{"compound": "W5Si3", "space_group": "#140", "system": "N at a vacancy of W near W on Si's site, replacing one 8h Si atom", "method": "RPBE", "remark": "not checked against measurements; may not be converged with the cell's size", "formation energy relative to that of off-center N on Si's site, at the 8h Si site [eV]": -0.84}